substrate-free ZrO2 film with a thickness of 4 cation layers, cut parallel to the (101) plane of the polar Pca21 crystal, polar axis c, 1×2 cell, with 1 × (O²⁻ added on the positive face and O²⁻ taken off on the negative face) per 74 Å² cell by r2SCAN+rVV10 (remark: not checked against measurements; it may have no barrier to the lower form; only metastable) -> energy relative to the most stable structure found for this film 69 meV per cation
unsupported ultrathin film of rutile-phase TiO2 (P42/mnm) consisting of 2 cation planes parallel to (101), bare by r2SCAN+rVV10 (remark: not checked against measurements; it may have no barrier to the lower form; only metastable) -> energy relative to the most stable structure found for this film 109 meV per cation